Simulation summary

Formula  Space group  System  Functional  Remark  Formation energy [eV]
trigonal C2SiTi2W  P3m1  neutral silicon vacancy (VSi) (next to 3 Ti and 3 W), 48-atom simulation cell, with respect to the elemental phases  HSE06 hybrid DFT  doubtful: it includes the strain energy of another functional's geometry  1.63
cubic CuMoTiZr  F-43m  neutral copper-on-zirconium antisite defect (CuZr), 32-atom simulation cell, with respect to the elemental phases  DFT (PBEsol)  -  1.29
trigonal LuRhSn  P31m  neutral lutetium vacancy (VLu), 27-atom simulation cell, with respect to the elemental phases  DFT (PBEsol)  -  3.62
orthorhombic Ir5Ti6W  Cmmm  neutral iridium vacancy (VIr) (site 3 of 3), 36-atom simulation cell, with respect to the elemental phases  vdW-DF2  doubtful: it includes the strain energy of another functional's geometry  0.82